Simulation summary

According to PBEsol+DMFT, tetragonal FePt2Ni (P4/mmm) has a largest screened d-shell local moment in the paramagnetic phase of 2.816 Bohr magnetons and an instantaneous d-shell moment (maximum over sites) of 2.980 Bohr magnetons.
At the PBEsol+DMFT level, cubic TaCoSn (F-43m) (same cell size and shape as VCoSn) shows a largest screened d-shell local moment in the paramagnetic phase of 0.037 Bohr magnetons and an instantaneous d-shell moment (maximum over sites) of 1.356 Bohr magnetons.